First-principles data

crystal  space group  system  measured  functional  remark  result
cubic Mo  Im-3m  Al_Mo–F_Mo pair (with F off-center), 108-site supercell  -  PBEsol on rescaled r2SCAN geometries  not checked against measurements; may include binding to the vacancy beside F; may not be converged with the k-mesh; only an order of magnitude, with no vibrational entropy  base-10 logarithm of the mass-action constant for pair formation at 100 °C (dilute solution, concentrations per host atom) 4.6; base-10 logarithm of the mass-action constant for pair formation at 400 °C (dilute solution, concentrations per host atom) 2.9
diamond cubic Si  Fd-3m  Au on Si's site, charge 0, spin 1/2, about C1 symmetry, nucleus: Si with 3 Si at 2.30 to 2.36 Å and 1 Au at 2.38 Å, 3.95 Å from the atom with the most spin  -  DD-PBE0 on HSE06 geometries  not the lowest state that a search found; the ground state is unsure; rough, as it's sensitive to the k-mesh; the isotropic part lacks core polarization  isotropic ²⁹Si hyperfine parameter A_iso -3.32 MHz; anisotropic HF interaction constant b for ²⁹Si (defined by A∥ = a + 2b) -3.56 MHz
low-density amorphous InGaZnO4 (4.75 g/cm³)  -  O atom (bonded to 2 In and 1 Ga; 2.77 Å from the defect) at interstitial H (charge -1; as a hydroxyl; nearest metals Zn at 2.4 Å, In at 2.6 Å, In at 2.6 Å, In at 2.9 Å and Zn at 3.2 Å)  -  DFT (r2SCAN)  such values missed their lab check; a learned potential made the glass; it may ionize in a larger cell; metals trap two of the electrons, and in HSE06 such forms are almost never as stable as charge +1  nuclear quadrupole coupling constant C_Q of ¹⁷O 5.38 MHz; EFG asymmetry parameter η 0.04
isolated system of one neutral carbon atom and one neutral sulfur atom  -  lowest electronic state found, relative to the separate atoms  -  scalar-relativistic Hartree-Fock  not checked against measurements  interaction energy ΔE_int at 0.35 Å 707.2 eV; interaction energy ΔE_int at 0.4 Å 502.7 eV; interaction energy ΔE_int at 0.45 Å 367.3 eV; interaction energy ΔE_int at 0.5 Å 275.9 eV; interaction energy ΔE_int at 0.6 Å 167.5 eV; interaction energy ΔE_int at 0.7 Å 108.5 eV
Pt(111) with a terrace O density of 0.9 per nm²  -  etch step *Pt + *O → PtO(g) (the Pt is an adatom, and takes O from the terrace), 1.07 nm² cell  -  r2SCAN+rVV10  its electronic state is in doubt  r(Pt-O) at the TS, bond formed 2.24 Å; length of the shortest of 3 scissile Pt-O bonds in the transition-state geometry 2.04 Å; length of the longest of 3 scissile Pt-O bonds in the transition-state geometry 2.71 Å; lower bound on the magnitude of the transition-state imaginary frequency 153 1/cm
single B-for-Si substitution 3.0 Å under the mixed Co–Si termination of CoSi(100)  -  -  -  r2SCAN+rVV10 on rescaled rev-vdW-DF2 geometries  the same calculation in rev-vdW-DF2 missed its lab check on pure metals; the slab may have a lower magnetic state; the clean slab may be magnetic  reaction energy of B-for-Si substitution by BH3 gas, with 3/2 H2(g) and solid Si as by-products 0.57 eV
Ru_i in amorphous Al2SiO5  -  charge 0, mean over cells' lowest sites  -  PBEsol on r2SCAN geometries  not checked against measurements; a learned potential made the glass  dissolution energy relative to bulk Ru 4.03 eV; dissolution energy with respect to a free Ru atom -3.74 eV
polar orthorhombic (Pca21) Hf0.5Zr0.5O2 with Y on 12.5% of the cation sites and Nb on 12.5% of the cation sites  -  stress-free, one quasi-random Hf12Zr12Y4Nb4O64 cell, uniform polarization reversal through the tetragonal structure  -  r2SCAN+rVV10  -  saddle-point volume per cation site 34.02 Å³; calculated electronic band gap (at the transition state) 3.60 eV
orthorhombic ZrSi2  Cmcm  (110) surface, outer planes as cut: Zr/Si/Si/Si at depths of 0.0/0.5/1.2/1.6 Å, axes: 3.7 × 14.8 × 3.7 Å  ZrSi2 (Cmcm): work function = 3.95 eV  optB88-vdW//rev-vdW-DF2  not checked against measurements  WF 3.48 eV
rock-salt MgO  -  carbon-on-magnesium substitution, charge +2, C relaxed off the site, no free-carrier scattering  -  HSE06 (partly with r2SCAN force constants) + T-matrix and Boltzmann transport  the same calculation in r2SCAN missed its lab check on dopants that give free carriers; the defect's scattering is probably a little low  critical defect concentration for a 10% drop in κL at 300 K 1.8e+19 per cm³; critical defect concentration for a 50% drop in κL at 300 K 2.5e+20 per cm³
the reaction TaCl2* + H* → TaCl* + HCl* on N-terminated ε-TaN(10-11)  -  -  -  RPBE//rev-vdW-DF2  freeing the products takes more than this barrier; probably too high; only an estimate, as no saddle converged; a reactant or product has no intact minimum  activation energy relative to the separately adsorbed reactants 2.61 eV
isolated system of one neutral lithium atom and one neutral technetium atom  -  lowest electronic state found, spin-unrestricted  -  scalar-relativistic r2SCAN  -  spin-squared expectation value ⟨S²⟩ at 0.8 Å 2.02; spin-squared expectation value ⟨S²⟩ at 0.9 Å 2.03; spin-squared expectation value ⟨S²⟩ at 1 Å 2.04; spin-squared expectation value ⟨S²⟩ at 1.1 Å 2.06; spin-squared expectation value ⟨S²⟩ at 1.2 Å 2.10; spin-squared expectation value ⟨S²⟩ at 1.3 Å 2.23